| Compound | Space group | Theory | Remark | Result |
|---|---|---|---|---|
| Ba2BiTaO6 | R-3 | DFT (PBEsol) | doubtful | shortest distance from Ba to its first shell of neighbours 2.713 Å |
| BaMoP2O8 | C2/m | DFT (PBEsol) | - | shortest distance from Ba to its first shell of neighbours 2.791 Å; longest distance from Ba to its first shell of neighbours 3.150 Å |
| Ba2Ni5Ge4 | C2/m | r2SCAN meta-GGA | - | shortest distance from Ba to its first shell of neighbours 3.370 Å; longest distance from Ba to its first shell of neighbours 4.092 Å |